Nb₂HfSnS₈ [#10] | BEEF-vdW (remark: doubtful: it includes the strain energy of another functional's geometry) | energy of formation -0.98 eV/atom